Calculated properties

At the SevenNet-0 (machine-learned potential) level, tetragonal InLiO in P4<sub>2</sub>22, no. 93 (at 4 GPa) (remark: doubtful: it relaxed to a cell whose proportions differ from the given one's by over 8%) shows a cell volume per atom of 15.6 A^3/atom. According to optB88-vdW, hexagonal WMoS<sub>2</sub>Te<sub>2</sub> in P-6m2, no. 187 has a formation energy of -0.43 eV per atom. At the PBE level, PdNi5Sn2 in Pmm2 shows an electronic DOS in a window of about ±0.2 eV centered on the Fermi energy of 0.648 states/eV per atom. At the AM05 level, Sr2TiNbO6 in P4/mmm shows an electronic DOS in a window of about ±0.2 eV centered on the Fermi energy of 0.207 states/eV per atom. According to GLLB-SC, trigonal MgZnTe<sub>2</sub> in P3m1, no. 156 has a calculated direct band gap of 2.378 eV. At the PBEsol level, GePb3C3Sn in Pm (+2% biaxial strain in the (100) plane, other dimensions held) shows a nearest-neighbor distance averaged over all atoms of 2.328 Å, a shortest Pb–X distance (X in the first shell) of 2.273 Å and a largest Pb–ligand distance in the first coordination shell of 2.607 Å. According to PBEsol, orthorhombic SrCaTiMnO<sub>6</sub> in Pmmm, no. 47 (biaxially strained by -0.75% in the (001) plane) has a lattice parameter a of 3.796 Å, a lattice parameter b of 5.320 Å, a unit-cell edge length c of 5.400 Å, a density ρ of 4.971 g/cc, a nearest-neighbor distance averaged over all atoms of 2.033 Å and a shortest Ti–X distance (X in the first shell) of 1.898 Å. According to PBE, awaruite (Ni<sub>3</sub>Fe) has a density of states at the Fermi energy of 0.800 states/eV per atom, an average v<sub>F</sub> of 3.080 10⁵ m/s, a DOS spin polarization near E<sub>F</sub> of -62.81 % and a largest single-site spin moment (m<sub>max</sub>) of 2.899 μ_B. In the lab, it shows an ordered moment of 3 μB (for Fe, ordered alloy, approximate value, neutron scattering). According to PBE, trigonal Al<sub>3</sub>PAsSb in P3m1, no. 156 has a calculated bandgap of 0.54 eV. At the TPSS level, trigonal AuIn in P-3m1, no. 164 (remark: doubtful) shows an average v<sub>F</sub> of 8.605 10⁵ m/s. At the optB88-vdW level, Ta7Co6 in R-3m shows an electronic DOS in a window of about ±0.4 eV centered on the Fermi energy of 1.011 states/eV per atom. According to PBEsol, Ba2ZrTiO6 in P4/mmm (+1.5% uniaxial strain along [110], other dimensions held) has a nearest-neighbor distance averaged over all atoms of 2.181 Å, a shortest Ba–X distance (X in the first shell) of 2.837 Å and a largest Ba–ligand distance in the first coordination shell of 2.959 Å.